Calculated properties

With r²SCAN+rVV10 on rev-vdW-DF2 geometries, we obtain for an ordered monolayer of the carboxylic acid C12H24O3 (R-COOH → RCOO* + ½ H2, R = 11-hydroxyundecyl) on bare Rh(111) (4.02 molecules per nm², 1 per cell) (remark: this kind of calculation missed its lab check; such changes were mostly too negative) a work function shift ΔΦ on coating of -1.88 eV.
With r²SCAN+rVV10 on rev-vdW-DF2 geometries, we obtain for an ordered monolayer of the alkene C12H7F17 (Ge-H* + R-CH=CH2 → Ge-CH2CH2R*, R = 1H,1H,2H,2H-perfluorodecyl) on H-capped Ge(111) (every first-layer Ge bearing a single H) (1-molecule cell, 2.41 molecules/nm²) (remark: this kind of calculation missed its lab check; such changes were mostly too negative) a Φ$_{coated}$ − Φ$_{uncoated}$ (step in E$_{vac}$ at zero band bending) of -0.04 eV.